Formula & Space group & Case & Functional & Remark & Result \\
\hline
Ga1 Ir2 Sn1 & P-6m2 & - & AM05 & - & DOS near E$_{F}$ (about ±0.4 eV) 0.488 states/eV per atom \\
Al3 Mo1 Rh2 & P4/mmm & - & GGA-PBEsol & - & DOS near E$_{F}$ (about ±0.4 eV) 0.588 states/eV per atom; spin polarization around the Fermi energy 5.87 %; highest spin moment of any atom 0.260 μB \\
Al1 Cd4 Ga1 Mg2 & C2/m & 2 + 2 superlattice & GGA-PBEsol & doubtful: the cells may differ in a second way, such as a distortion that only some of them made, so their differences needn't come from the stated change & DOS near E$_{F}$ (about ±0.4 eV) 0.295 states/eV per atom \\
Cu3 Mn1 Ni4 & P4/mmm & - & r²SCAN & - & DOS near E$_{F}$ (about ±0.4 eV) 0.996 states/eV per atom; spin polarization around the Fermi energy -32.06 %; highest spin moment of any atom 3.423 μB \\
Li2TiCrSe4 & P2/m & - & MN15-L & - & DOS near E$_{F}$ (about ±0.4 eV) 0.308 states/eV per atom; spin polarization around the Fermi energy 100 %; highest spin moment of any atom 3.631 μB \\
Nb1 Ti1 & Pmmn & - & HISS & - & DOS near E$_{F}$ (about ±0.4 eV) 1.203 states/eV per atom \\
Ni1 Rh2 W1 & I4/mmm & - & AM05 & - & DOS near E$_{F}$ (about ±0.4 eV) 0.947 states/eV per atom \\
Mn2 Nb5 Ta5 & Pmmm & 1 + 1 superlattice & LDA & - & DOS near E$_{F}$ (about ±0.4 eV) 1.047 states/eV per atom \\
Mo1 Ni1 & Pmma & - & r²SCAN & - & DOS near E$_{F}$ (about ±0.4 eV) 0.816 states/eV per atom \\
Au1 Hf2 In1 & I4/mmm & - & SOGGA & - & DOS near E$_{F}$ (about ±0.4 eV) 0.827 states/eV per atom \\
3R-TaS2 & R3m & - & HSE06+D3(BJ) & - & DOS near E$_{F}$ (about ±0.4 eV) 0.505 states/eV per atom \\
Y2Pt4PbGe & P-3m1 & 1 + 1 superlattice & GGA-PBEsol & - & DOS near E$_{F}$ (about ±0.4 eV) 0.452 states/eV per atom \\